First-principles data

Compound, System, Method, Remark, Isotropic ¹⁷O hyperfine coupling a [MHz], Axial ¹⁷O hyperfine coupling b (A∥ = a + 2b) [MHz]
beta-Ga2O3, "beryllium–sulfur complex (Be_Ga–S_O), charge 0, spin 1/2, on the Ga site with 4 O at a mean 1.84 Å and the O site with 3 Ga at a mean 1.91 Å, about Cs symmetry, nucleus: O with 3 Ga at 1.84 to 1.95 Å, 2.89 Å from the atom with the most spin, mean of 2 alike", r2SCAN on HSE06 geometries, this charge is never the stable one; in a test radical the isotropic part was over 25% off the all-electron value, -15.6, -7.98